adsorbed H2O on Rh(211) with preadsorbed Cl at 5.6 atoms/nm², 1.07 nm² cell
functional: rev-vdW-DF2
shortest O-Rh distance (adsorbate O, surface Rh): 2.23 Å
intramolecular O–H bond length of the adsorbed species: 0.98 Å